Simulation summary

We ran DFT-r2SCAN on Nb₃MnC (P4/nmm, no. 129) and found that its mass density is 7.79 g cm⁻³, its decomposition energy (negative if stable) is 169 meV per atom, its cohesive energy is 6.22 eV atom⁻¹ and its electronic density of states at the Fermi level N(EF) is 0.51 per eV per atom.

When Sc2AsTe2 (R-3m) is calculated with rev-vdW-DF2, the mass density is 5.42 g cm⁻³, the decomposition energy (negative if stable) is 99 meV per atom and the electronic density of states at the Fermi level N(EF) is 0.57 per eV per atom.

When Sn (P42/ncm) is calculated with DFT-r2SCAN, the mass density is 5.43 g cm⁻³ and the cohesive energy is 3.22 eV atom⁻¹. When Sn (I41/amd) is measured, the cohesive energy is 3.13 eV per atom. When Sn (white tin, I41/amd) is measured, the density is 7.3 g/cm³ (293 K).

We ran DFT-r2SCAN on BaPbZr₂O₆ (R3, no. 146) and found that its mass density is 7.01 g cm⁻³, its decomposition energy (negative if stable) is 23 meV per atom and its cohesive energy is 6.48 eV atom⁻¹.

We ran r2SCAN+U on LuNi₇O₈ (I4/mmm, no. 139) and found that its mass density is 7.59 g cm⁻³, its decomposition energy (negative if stable) is 162 meV per atom and its electronic density of states at the Fermi level N(EF) is 0.26 per eV per atom.

When CoBTe₃ (P2₁, no. 4) is calculated with r2SCAN+rVV10, the mass density is 6.55 g cm⁻³, the decomposition energy (negative if stable) is 68 meV per atom, the cohesive energy is 3.81 eV atom⁻¹ and the electronic density of states at the Fermi level N(EF) is 0.11 per eV per atom.

When Ni₆SiO₈ (Fm3̄m, no. 225) is calculated with r2SCAN+U, the mass density is 5.94 g cm⁻³.

We ran DFT-r2SCAN on CaMg₅Bi₃ (C2/c, no. 15) and found that its mass density is 5.12 g cm⁻³, its decomposition energy (negative if stable) is 46 meV per atom, its cohesive energy is 2.38 eV atom⁻¹ and its electronic density of states at the Fermi level N(EF) is 0.15 per eV per atom.

When CoSnF₇ (P2₁/c, no. 14) is calculated with r2SCAN+U+rVV10, the mass density is 4.63 g cm⁻³ and the decomposition energy (negative if stable) is 3 meV per atom.

We ran DFT-r2SCAN on Cr₃NiB₆ (Amm2, no. 38) and found that its mass density is 5.83 g cm⁻³, its decomposition energy (negative if stable) is 22 meV per atom, its cohesive energy is 5.53 eV atom⁻¹ and its electronic density of states at the Fermi level N(EF) is 0.40 per eV per atom.

We ran DFT-r2SCAN on NaTaNb₂N₄ (Pmma, no. 51) and found that its mass density is 8.71 g cm⁻³, its decomposition energy (negative if stable) is 31 meV per atom, its cohesive energy is 6.33 eV atom⁻¹ and its electronic density of states at the Fermi level N(EF) is 0.06 per eV per atom.

We ran DFT-r2SCAN on Mg₁₂Bi₇Sb (R3̄, no. 148) and found that its mass density is 4.97 g cm⁻³, its decomposition energy (negative if stable) is 39 meV per atom and its cohesive energy is 2.26 eV atom⁻¹.

We ran DFT-r2SCAN on Ca₂WAl (Pmma, no. 51) and found that its mass density is 4.12 g cm⁻³, its decomposition energy (negative if stable) is 64 meV per atom, its cohesive energy is 4.03 eV atom⁻¹ and its electronic density of states at the Fermi level N(EF) is 0.55 per eV per atom.

We ran r2SCAN+U on MgTi₄V₇O₁₆ (R3̄m, no. 166) and found that its mass density is 4.47 g cm⁻³ and its decomposition energy (negative if stable) is 3 meV per atom.

We ran DFT-r2SCAN on Ca4AuSb3 (P63/mmc) and found that its mass density is 4.80 g cm⁻³, its decomposition energy (negative if stable) is 135 meV per atom, its cohesive energy is 3.41 eV atom⁻¹ and its electronic density of states at the Fermi level N(EF) is 0.26 per eV per atom.

We ran r2SCAN+rVV10 on Nb₂MoO₆ (C2, no. 5) and found that its mass density is 6.15 g cm⁻³, its decomposition energy (negative if stable) is 63 meV per atom, its cohesive energy is 6.65 eV atom⁻¹ and its electronic density of states at the Fermi level N(EF) is 0.18 per eV per atom.

When MgZnBeO₃ (P6₁, no. 169) is calculated with DFT-r2SCAN, the mass density is 4.19 g cm⁻³, the decomposition energy (negative if stable) is 67 meV per atom and the cohesive energy is 5.05 eV atom⁻¹.

We ran DFT-r2SCAN on In2B3 (P21/m) and found that its mass density is 5.69 g cm⁻³, its cohesive energy is 4.62 eV atom⁻¹ and its electronic density of states at the Fermi level N(EF) is 0.19 per eV per atom.

We ran DFT-r2SCAN on SrRu₂Sb₂ (I4/mmm, no. 139) and found that its mass density is 7.80 g cm⁻³, its cohesive energy is 4.40 eV atom⁻¹ and its electronic density of states at the Fermi level N(EF) is 0.307 per eV per atom.

When TiIr₃O₈ (P2, no. 3) is calculated with DFT-PBEsol, the mass density is 10.04 g cm⁻³, the decomposition energy (negative if stable) is 101 meV per atom and the electronic density of states at the Fermi level N(EF) is 0.61 per eV per atom.

We ran r2SCAN+U on HfTi₃O₅ (C2/m, no. 12) and found that its mass density is 6.28 g cm⁻³, its decomposition energy (negative if stable) is 85 meV per atom and its electronic density of states at the Fermi level N(EF) is 0.09 per eV per atom.

When InGa₃Se₆ (P2₁, no. 4) is calculated with r2SCAN+rVV10, the mass density is 5.15 g cm⁻³, the decomposition energy (negative if stable) is 12 meV per atom and the cohesive energy is 3.48 eV atom⁻¹.

We ran DFT-r2SCAN on V3Ni2Ge (Fd-3m) and found that its mass density is 7.36 g cm⁻³, its decomposition energy (negative if stable) is 114 meV per atom, its cohesive energy is 4.74 eV atom⁻¹ and its electronic density of states at the Fermi level N(EF) is 0.55 per eV per atom.

When Nb₃MnP₄ (P6̄m2, no. 187) is calculated with r2SCAN+rVV10, the mass density is 6.16 g cm⁻³, the decomposition energy (negative if stable) is 14 meV per atom, the cohesive energy is 5.72 eV atom⁻¹ and the electronic density of states at the Fermi level N(EF) is 0.27 per eV per atom.

When Y₂Ni₂S₅ (Pnma, no. 62) is calculated with r2SCAN+rVV10, the mass density is 4.72 g cm⁻³, the decomposition energy (negative if stable) is 76 meV per atom and the cohesive energy is 5.26 eV atom⁻¹.

We ran DFT-r2SCAN on Ca₂RuIn (Immm, no. 71) and found that its mass density is 4.24 g cm⁻³, its decomposition energy (negative if stable) is 311 meV per atom, its cohesive energy is 3.25 eV atom⁻¹ and its electronic density of states at the Fermi level N(EF) is 0.56 per eV per atom.

When Sr₂LaTaO₆ (P2₁/c, no. 14) is calculated with DFT-r2SCAN, the mass density is 6.52 g cm⁻³, the decomposition energy (negative if stable) is 5 meV per atom and the cohesive energy is 6.62 eV atom⁻¹.

We ran r2SCAN+rVV10 on AlTaWO₇ (C2/m, no. 12) and found that its mass density is 7.85 g cm⁻³, its decomposition energy (negative if stable) is 15 meV per atom and its cohesive energy is 6.92 eV atom⁻¹.

When K3BiO4 (P2/c) is calculated with DFT-r2SCAN, the mass density is 4.69 g cm⁻³, the decomposition energy (negative if stable) is -43 meV per atom and the cohesive energy is 3.45 eV atom⁻¹.

We ran r2SCAN+rVV10 on PtGa₂S₄ (C2/m, no. 12) (no spin) and found that its mass density is 5.40 g cm⁻³ and its cohesive energy is 4.19 eV atom⁻¹.

When YPtTiTe5 (P21/m) is calculated with r2SCAN+rVV10, the mass density is 7.12 g cm⁻³, the decomposition energy (negative if stable) is 81 meV per atom, the cohesive energy is 4.38 eV atom⁻¹ and the electronic density of states at the Fermi level N(EF) is 0.29 per eV per atom.

We ran r2SCAN+U on Na₂Mn₂Si₂O₇ (P2₁/c, no. 14) and found that its mass density is 3.23 g cm⁻³ and its decomposition energy (negative if stable) is 3 meV per atom.